First-principles data

Within r2SCAN+SOC, a neutral C interstitial defect in HfPd₁₄Al (space group P4/mmm) (vs. pure elements, 32 atoms/cell) (remark: doubtful: it includes the strain energy of another functional's geometry) is found to have an energy of formation of 0.7 eV. Cd replacing Sc (site 2 of 4) in Sr₃Sc₄O₉ (space group R3) (1 in every 8 substituted) was studied in RS-DDH, where its calculated maximum gap around the Fermi energy equals 4.286 eV, its calculated HOMO-LUMO energy gap ΔEHL equals 0.000 eV, its M_tot per cell equals 1 μB and its maximum atom-resolved spin moment equals 0.180 μB. As replacing Se (site 1 of 2) in Ag₂Ga₂Se₃Po (space group C2) (1 in every 12 substituted) was studied in HSE06, where its calculated HOMO-LUMO energy gap ΔEHL equals 0.000 eV and its maximum atom-resolved spin moment equals 0.222 μB. YTaGe (space group P4/nmm) was studied in LDA (remark: doubtful: it includes the strain energy of another functional's geometry), where its enthalpy of formation equals -0.6 eV/atom. Neutral Pd on the Pt site in PtPd₄Cu₃ (space group Pmma) (32-site supercell) was studied in HSEsol, where its DOS near EF (about ±0.4 eV) equals 0.459 states/eV per atom. Re₂Al (space group I4/mmm) was studied in PBEsol (remark: doubtful: it relaxed to a cell whose proportions differ from the given one's by over 8%), where its calculated electronic band gap equals 0.0 eV. Within PBEsol, Co substituting for Zn in Ba2ZnO3 (space group C2/c) (1 in 4) is found to have a calculated maximum gap around the Fermi energy of 0.470 eV and a calculated HOMO-LUMO energy gap ΔEHL of 0.470 eV. Within r2SCAN, neutral Ba on the In site (4-fold site) in BaAuIn₃ (space group I4mm) (25-site supercell) is found to have a DOS near EF (about ±0.4 eV) of 0.388 states/eV per atom. Within vdW-DF3-opt2, Sn replacing Si in Zr₂Si (dizirconium silicide) (space group I4/mcm) (1 in every 8 substituted) is found to have a DOS near EF (about ±0.4 eV) of 0.627 states/eV per atom. an Ag₅Ga₄(110) slab (space group I4/mmm) (film thickness 14.0 Å) was studied in r2SCAN, where its mean distance to the closest neighbouring atom equals 2.802 Å, its slab thickness between the outermost nuclei equals 12.04 Å and its closest atom–atom distance equals 2.770 Å. Within PBEsol, Al replacing Ni in L10 NiPt (space group P4/mmm) (1 in every 16 substituted) is found to have a DOS near EF (about ±0.4 eV) of 1.438 states/eV per atom, a spin polarization ratio near the Fermi energy of -31.98 %, a M_tot per cell of 14.32 μB and a maximum atom-resolved spin moment of 0.683 μB. Within PBEsol, a neutral Ba-site vacancy in BaIn₂O₄ (space group Fd-3m) (28-site supercell) is found to have a M_tot per cell of 1.999 μB and a maximum atom-resolved spin moment of 0.366 μB. Within PET-OMat-S (machine-learned potential), LaPt₂SnP (space group P4/nmm) is found to have a minimum optical phonon frequency ω_min at the Γ point (imaginary modes negative) of 15.22 cm^-1. Within LDA, F replacing N in beta-gallium nitride (1 in every 16 substituted) (remark: doubtful: it includes the strain energy of another functional's geometry) is found to have a substitution energy of 0.6 eV. Sn substituting for As in NaScAs2O7 (space group C2) (25% Sn) was studied in AM05, where its M_tot per cell equals 0.995 μB and its maximum atom-resolved spin moment equals 0.659 μB. Within LDA, Cd replacing Zr in baddeleyite (zirconia) (1 in every 8 substituted) is found to have a M_tot per cell of 2 μB and a maximum atom-resolved spin moment of 0.462 μB. a Pd₃NiCu₂(110) slab (space group P4/mmm) (film thickness 4.1 Å) was studied in r2SCAN (remark: doubtful: it includes the strain energy of another functional's geometry), where its surface energy γ equals 1.7 J/m². Within PBEsol, the (110) surface of CoPt5Ni4 (space group P4/mmm) (3.8 Å film) is found to have a calculated electronic band gap of 0.0 eV. A neutral native O interstitial in NbWIrO₉ (space group P3) (vs. pure elements, 36 atoms/cell) was studied in HSE06 (remark: doubtful: it includes the strain energy of another functional's geometry), where its energy of formation equals 0.8 eV. A neutral native Pd interstitial in LaYPd₅Ga₂ (space group P4/mmm) (vs. pure elements, 36 atoms/cell) was studied in HSE06 (remark: doubtful: it includes the strain energy of another functional's geometry), where its energy of formation equals 0.4 eV. Within LDA, a ScTi₄Rh₅(110) slab (space group P4/mmm) (film thickness 8.4 Å) is found to have a workfunction of 3.9 eV. Within PBEsol+DMFT, high-pressure cubic palladium(II) fluoride is found to have a maximum PM-phase persistent d-shell moment of 1.856 μB and a max. d-shell μ_inst of 1.895 μB. AuSn3Sb (space group P21/c) was studied in PET-OMat-S (machine-learned potential), where its enthalpy of formation equals 0.0 eV/atom. A neutral Ti-site vacancy in Ti₂Pt₂Pd (space group P4/mbm) (vs. pure elements, 30 atoms/cell) was studied in r2SCAN+SOC (remark: doubtful: it includes the strain energy of another functional's geometry), where its energy of formation equals 3.0 eV.